Simulation summary

With HSE06, we obtain for ScLa$_{15}$Ba$_8$O$_{32}$ (space group #166) a formation energy from the elements of -3.3 eV/atom.

With r²SCAN+rVV10, we obtain for Ba3Bi2O (space group Cmcm) a formation energy from the elements of -1.7 eV/atom.

Calculations on Ir$_2$RuSi$_2$ (space group #164) with r2SCAN yield a formation energy from the elements of -0.6 eV/atom.

Calculations on red lead (Pb$_3$O$_4$) with HSE06 yield a formation energy from the elements of -1.0 eV/atom. Measurements on it find a formation enthalpy of -176 kcal/mol, or -1.09 eV/atom (298 K).

Calculations on Tm$_2$TeS$_2$ (space group #62) (no spin) with r²SCAN+rVV10 yield a formation energy from the elements of -2.1 eV/atom.

With r²SCAN+rVV10, we obtain for Ag15AuSn8Te16Se8 (space group P1) a formation energy from the elements of -0.1 eV/atom.

Calculations on Ta$_2$MgO$_6$ (space group #150) with r2SCAN yield a formation energy from the elements of -3.1 eV/atom.

Calculations on AuBiO$_2$ (space group #194) with r2SCAN yield a formation energy from the elements of -0.6 eV/atom.

With r2SCAN, we obtain for Fe$_{17}$Gd$_2$C$_3$ (space group #166) a formation energy from the elements of 0.0 eV/atom.

With r²SCAN0, we obtain for Ca8Pt7VF48 (space group R-3) a formation energy from the elements of -2.8 eV/atom.

Calculations on spinel Cr$_2$CoO$_4$ with r²SCAN+U yield a formation energy from the elements of -2.1 eV/atom. In experiments on it, the formation enthalpy is -1432.2 kJ/mol (spinel, 298 K).

With r²SCAN+rVV10, we obtain for Sc$_4$SbTe$_3$ (space group #166) a formation energy from the elements of -1.3 eV/atom.